First-principles data

Compound	Symmetry	Case	Theory	Result
hafnium zirconate (HfZrO4)	No. 7	complex of Ta substituting for Hf and Sc substituting for Hf (Ta_Hf–Sc_Hf), alloy in an ordered configuration	PBE0	metastable (2-/-) CTL above the VBM 5.63 eV
ZnGe0.875Sn0.125P2	No. 122	randomly substituted solid solution	r2SCAN	mixing enthalpy ΔH_mix 4.7 meV atom⁻¹; interaction parameter Ω 0.172 eV per shared site; mass per unit volume 4.22 g/cc; (V − V_Vegard)/V_Vegard 0.1 %